The reaction OH* + aniline → NHPh* + H2O on amorphous TiO2 with 4.1 OH per nm² (1.46 nm² cell) was studied in r2SCAN+rVV10 (remark: one patch of a glass that a learned potential made), where its Ti–N bond length of the newly formed bond in the product equals 1.93 Å.